Compound, Space group, Functional, Imaginary part of the film's refractive index at 532 nm, Film refractive index at 532 nm
Ba2F18Zn7, "P-1, no. 2", "r²SCAN with the gap of HSE06, with independent particles", 0.00, 1.53
As4Nb2O11, "P-1, no. 2", "r²SCAN with the gap of HSE06, with independent particles", 0.00, 2.16
BGa3N4, "Cm, no. 8", "r²SCAN with the gap of HSE06, with independent particles", 0.00, 2.29
BaO2Zn, "P3121, no. 152", "r²SCAN with the gap of HSE06, with independent particles", 0.00, 1.96